DFT results

r²SCAN run on zirconium oxide Zr2O in P-3m1, (01-13) face finished: surface formation energy = 1.8 J/m2